N5Ti6 in #12; DFT-r2SCAN; compression modulus 247 GPa
CsPt5Ga8 in P4/mbm; RPBE (remark: on (001)); areal double-layer capacitance Cdl from DFT-RPBE 12.5 μF/cm²; PZC (RPBE) -2.25 V
ilmenite NaSbO3 in R-3; DFT-r2SCAN; calculated E_gap 3.65 eV [measured: band gap 3.6 eV (ilmenite)]
InTaW2 in #129; r2SCAN+rVV10; D_calc 15.08 g/cc; ΔE vs. competing phases 207 meV/atom; cohesion energy 6.80 eV/atom; N(EF) 0.73 per eV per atom
FeGaRh2 in #123; DFT-r2SCAN; mean atomic volume 13.3 Å^3/atom
BBr6I2NdY in #1; DFT-HSE06 (remark: 4f levels left out); calculated E_gap 3.52 eV
C5HfMo3Sc in #186; DFT-r2SCAN; magnetic moment 0.00 Bohr magnetons per atom
AlAs2In3Sb2 in #5; r2SCAN+rVV10; magnetic moment 0.00 Bohr magnetons per atom